Computed values

When one impact of a neutral 50 eV Ar atom on Mo(110), with half a layer of O in threefold hollows (2×1) (incident at 75° from the normal, on a line that passes 1.77 Å from O 1.1 Å above the top and 0.94 Å from O 1.1 Å above the top, slab at 0 K, depths below the host's highest atom, negative above it) is calculated with r2SCAN molecular dynamics (remark: one trajectory, not a mean), the instantaneous penetration depth of the projectile at 25.9 fs is -3.44 Å, the instantaneous penetration depth of the projectile at 30.1 fs is -3.27 Å, the instantaneous penetration depth of the projectile at 60 fs is -2.58 Å, the instantaneous penetration depth of the projectile at 71.3 fs is -2.49 Å, the instantaneous penetration depth of the projectile at 86.7 fs is -2.75 Å and the instantaneous penetration depth of the projectile at 122.5 fs is -3.75 Å.

We ran r2SCAN molecular dynamics on one impact of a neutral 25 eV Ar atom on α-cristobalite SiO2(101) with 4.9 single silanols per nm², after adding 4.9 HCl per nm² (incident along the normal, on a line that passes 1.69 Å from H 0.7 Å above the top and 1.79 Å from O at the top, slab at 0 K, depths below the host's highest atom, negative above it) (remark: one trajectory, not a mean) and found that its instantaneous penetration depth of the projectile at 36.9 fs is -0.95 Å, its instantaneous penetration depth of the projectile at 43.1 fs is -0.33 Å, its instantaneous penetration depth of the projectile at 66.5 fs is 1.59 Å, its instantaneous penetration depth of the projectile at 147.5 fs is 0.07 Å, its instantaneous penetration depth of the projectile at 210.5 fs is -2.00 Å and its instantaneous penetration depth of the projectile at 277.7 fs is -4.32 Å.